{"formula": "gaseous Ru(CO)4(PH3)", "case": "name: tetracarbonyl(phosphine)ruthenium", "xc": "PBE0-D3(BJ)//ωB97X-D3(BJ)", "remark": "not checked against measurements", "vertical ionisation energy (VIE) [eV]": 7.95, "AIE [eV]": 7.06}
{"formula": "amorphous SiO2 with 4.1 OH per nm²", "case": "reaction C2H6ClOSi* + H* → C2H7ClOSi at a full inhibitor layer of dichlorodimethylsilane (bound by SiMe2Cl2 + H* → SiC2H6Cl* + HCl; 2.8 per nm²), 1.45 nm² cell", "xc": "transition-state theory on optB88-vdW//r²SCAN+rVV10", "remark": "r2SCAN+rVV10 missed its lab check on layers' densities and losses; one patch of a glass that a learned potential made; the slab has a lower form", "Arrhenius activation energy for the forward reaction (250 °C) [eV]": 1.75, "log10 of the forward rate coefficient in s⁻¹ at 250 °C": -4.3, "log10 of the reverse rate constant in s⁻¹ at 250 °C": 11.5, "−kB d ln k_des/d(1/T) of the gaseous product at 250 °C [eV]": 0.66, "log10 of the desorption rate constant of the gaseous product in s⁻¹ at 250 °C": 11.1}